{"formula": "LaBrCl₂", "sg": "P2₁/m", "xc": "r2SCAN+rVV10 shifted to the HSE06 gap", "onset of direct absorption at 1 per μm [eV]": 5.26, "calculated onset above band gap [eV]": 0.11, "onset of direct absorption at 10 per μm [eV]": 5.38, "direct absorption at 589 nm [per μm]": 0.00, "efficiency of an ideal solar cell 0.5 μm thick by direct absorption [%]": 0.0}
{"formula": "CoEr₂BaO₅", "sg": "Pnma", "xc": "r2SCAN+U shifted to the HSE06 gap", "remark": "4f levels left out", "onset of direct absorption at 1 per μm [eV]": 4.02, "calculated onset above band gap [eV]": 0.13, "onset of direct absorption at 10 per μm [eV]": 5.30, "direct absorption at 589 nm [per μm]": 0.00, "efficiency of an ideal solar cell 0.5 μm thick by direct absorption [%]": 0.0}
{"formula": "Rb2PaI5Cl", "sg": "I4mm", "xc": "r2SCAN+rVV10 shifted to the HSE06 gap", "onset of direct absorption at 1 per μm [eV]": 4.21, "calculated onset above band gap [eV]": 0.97, "onset of direct absorption at 10 per μm [eV]": 5.19, "direct absorption at 589 nm [per μm]": 0.00, "efficiency of an ideal solar cell 0.5 μm thick by direct absorption [%]": 0.1}
{"formula": "RbTlSe₂O₈", "sg": "R3̄", "xc": "r2SCAN shifted to the HSE06 gap", "onset of direct absorption at 1 per μm [eV]": 4.38, "calculated onset above band gap [eV]": 0.57, "onset of direct absorption at 10 per μm [eV]": 4.88, "direct absorption at 589 nm [per μm]": 0.00, "efficiency of an ideal solar cell 0.5 μm thick by direct absorption [%]": 0.0}
{"formula": "InF₃", "sg": "R3̄c", "xc": "r2SCAN shifted to the HSE06 gap", "onset of direct absorption at 1 per μm [eV]": 6.71, "calculated onset above band gap [eV]": 0.26, "onset of direct absorption at 10 per μm [eV]": 7.21, "direct absorption at 589 nm [per μm]": 0.00, "efficiency of an ideal solar cell 0.5 μm thick by direct absorption [%]": 0.0}
{"formula": "K4AgBr5", "sg": "I4", "xc": "r2SCAN+rVV10 shifted to the HSE06 gap", "onset of direct absorption at 1 per μm [eV]": 4.85, "calculated onset above band gap [eV]": 0.66, "onset of direct absorption at 10 per μm [eV]": 5.41, "direct absorption at 589 nm [per μm]": 0.00, "efficiency of an ideal solar cell 0.5 μm thick by direct absorption [%]": 0.0}
{"formula": "CsAcF4", "sg": "P4/mmm", "xc": "r2SCAN shifted to the HSE06 gap", "onset of direct absorption at 1 per μm [eV]": 8.26, "calculated onset above band gap [eV]": 0.21, "onset of direct absorption at 10 per μm [eV]": 9.63, "direct absorption at 589 nm [per μm]": 0.00, "efficiency of an ideal solar cell 0.5 μm thick by direct absorption [%]": 0.0}
{"formula": "CaNaRbCl₄", "sg": "Imma", "xc": "r2SCAN+rVV10 shifted to the HSE06 gap", "onset of direct absorption at 1 per μm [eV]": 6.25, "calculated onset above band gap [eV]": 0.16, "onset of direct absorption at 10 per μm [eV]": 7.20, "direct absorption at 589 nm [per μm]": 0.00, "efficiency of an ideal solar cell 0.5 μm thick by direct absorption [%]": 0.0}
{"formula": "Nb₂Ba₂O₇", "sg": "C2/m", "xc": "r2SCAN shifted to the HSE06 gap", "onset of direct absorption at 1 per μm [eV]": 6.02, "calculated onset above band gap [eV]": 0.21, "onset of direct absorption at 10 per μm [eV]": 6.17, "direct absorption at 589 nm [per μm]": 0.00, "efficiency of an ideal solar cell 0.5 μm thick by direct absorption [%]": 0.0}
{"formula": "C₂₀H₂₂CuO₄", "sg": "P1̄", "xc": "r2SCAN+rVV10 shifted to the HSE06 gap", "onset of direct absorption at 1 per μm [eV]": 3.93, "calculated onset above band gap [eV]": 0.85, "onset of direct absorption at 10 per μm [eV]": 4.01, "direct absorption at 589 nm [per μm]": 0.00, "efficiency of an ideal solar cell 0.5 μm thick by direct absorption [%]": 0.3}
{"formula": "SiCl₄", "sg": "P2₁/c", "xc": "r2SCAN+rVV10 shifted to the HSE06 gap", "onset of direct absorption at 1 per μm [eV]": 7.48, "calculated onset above band gap [eV]": 0.40, "onset of direct absorption at 10 per μm [eV]": 7.67, "direct absorption at 589 nm [per μm]": 0.00, "efficiency of an ideal solar cell 0.5 μm thick by direct absorption [%]": 0.0}
{"formula": "PaPb₂Cl₈", "sg": "C2/m", "xc": "r2SCAN+rVV10 shifted to the HSE06 gap", "onset of direct absorption at 1 per μm [eV]": 4.28, "calculated onset above band gap [eV]": 1.32, "onset of direct absorption at 10 per μm [eV]": 5.89, "direct absorption at 589 nm [per μm]": 0.00, "efficiency of an ideal solar cell 0.5 μm thick by direct absorption [%]": 0.5}
{"formula": "KCmSiS₄", "sg": "P2₁", "xc": "r2SCAN+rVV10 shifted to the HSE06 gap", "onset of direct absorption at 1 per μm [eV]": 3.88, "calculated onset above band gap [eV]": 0.08, "onset of direct absorption at 10 per μm [eV]": 4.16, "direct absorption at 589 nm [per μm]": 0.00, "efficiency of an ideal solar cell 0.5 μm thick by direct absorption [%]": 0.1}
{"formula": "C₁₈H₁₅Cl₃N₂Zn", "sg": "P1̄", "xc": "r2SCAN+rVV10 shifted to the HSE06 gap", "onset of direct absorption at 1 per μm [eV]": 3.47, "calculated onset above band gap [eV]": 0.27, "onset of direct absorption at 10 per μm [eV]": 3.84, "direct absorption at 589 nm [per μm]": 0.00, "efficiency of an ideal solar cell 0.5 μm thick by direct absorption [%]": 1.7}
{"formula": "Al₄CoB₂O₁₀", "sg": "P2₁/c", "xc": "r2SCAN+U shifted to the HSE06 gap", "onset of direct absorption at 1 per μm [eV]": 5.41, "calculated onset above band gap [eV]": 0.58, "onset of direct absorption at 10 per μm [eV]": 7.02, "direct absorption at 589 nm [per μm]": 0.00, "efficiency of an ideal solar cell 0.5 μm thick by direct absorption [%]": 0.0}
{"formula": "C12H17ClN4O", "sg": "P-1", "xc": "r2SCAN+rVV10 shifted to the HSE06 gap", "onset of direct absorption at 1 per μm [eV]": 4.06, "calculated onset above band gap [eV]": 0.04, "onset of direct absorption at 10 per μm [eV]": 4.07, "direct absorption at 589 nm [per μm]": 0.00, "efficiency of an ideal solar cell 0.5 μm thick by direct absorption [%]": 0.0}
{"formula": "Rb4CoO4", "sg": "P-1", "xc": "r2SCAN+U shifted to the HSE06 gap", "onset of direct absorption at 1 per μm [eV]": 3.33, "calculated onset above band gap [eV]": 0.04, "onset of direct absorption at 10 per μm [eV]": 3.57, "direct absorption at 589 nm [per μm]": 0.00, "efficiency of an ideal solar cell 0.5 μm thick by direct absorption [%]": 2.1}
{"formula": "InLa₂SbO₇", "sg": "Imma", "xc": "r2SCAN shifted to the HSE06 gap", "onset of direct absorption at 1 per μm [eV]": 4.56, "calculated onset above band gap [eV]": 0.73, "onset of direct absorption at 10 per μm [eV]": 5.30, "direct absorption at 589 nm [per μm]": 0.00, "efficiency of an ideal solar cell 0.5 μm thick by direct absorption [%]": 0.0}
{"formula": "Fr₃H₂Br", "sg": "P3̄m1", "xc": "r2SCAN+rVV10 shifted to the HSE06 gap", "onset of direct absorption at 1 per μm [eV]": 3.46, "calculated onset above band gap [eV]": 0.19, "onset of direct absorption at 10 per μm [eV]": 3.88, "direct absorption at 589 nm [per μm]": 0.00, "efficiency of an ideal solar cell 0.5 μm thick by direct absorption [%]": 1.4}
{"formula": "CaMn3Br8", "sg": "R-3m", "xc": "r2SCAN+U+rVV10 shifted to the HSE06 gap", "onset of direct absorption at 1 per μm [eV]": 5.15, "calculated onset above band gap [eV]": 0.75, "onset of direct absorption at 10 per μm [eV]": 5.61, "direct absorption at 589 nm [per μm]": 0.00, "efficiency of an ideal solar cell 0.5 μm thick by direct absorption [%]": 0.0}
{"formula": "AlNiGd₃S₇", "sg": "P6₃", "xc": "r2SCAN shifted to the HSE06 gap", "onset of direct absorption at 1 per μm [eV]": 3.01, "calculated onset above band gap [eV]": 0.11, "onset of direct absorption at 10 per μm [eV]": 3.09, "direct absorption at 589 nm [per μm]": 0.00, "efficiency of an ideal solar cell 0.5 μm thick by direct absorption [%]": 4.3}
{"formula": "PdTiF6", "sg": "R-3", "xc": "r2SCAN shifted to the HSE06 gap", "onset of direct absorption at 1 per μm [eV]": 4.15, "calculated onset above band gap [eV]": 0.06, "onset of direct absorption at 10 per μm [eV]": 4.26, "direct absorption at 589 nm [per μm]": 0.00, "efficiency of an ideal solar cell 0.5 μm thick by direct absorption [%]": 0.0}
{"formula": "LiHSO₄", "sg": "P2₁/c", "xc": "r2SCAN+rVV10 shifted to the HSE06 gap", "onset of direct absorption at 1 per μm [eV]": 9.14, "calculated onset above band gap [eV]": 0.89, "onset of direct absorption at 10 per μm [eV]": 10.22, "direct absorption at 589 nm [per μm]": 0.00, "efficiency of an ideal solar cell 0.5 μm thick by direct absorption [%]": 0.0}
{"formula": "CaCF", "sg": "C2/m", "xc": "r2SCAN shifted to the HSE06 gap", "onset of direct absorption at 1 per μm [eV]": 5.31, "calculated onset above band gap [eV]": 0.25, "onset of direct absorption at 10 per μm [eV]": 5.53, "direct absorption at 589 nm [per μm]": 0.00, "efficiency of an ideal solar cell 0.5 μm thick by direct absorption [%]": 0.0}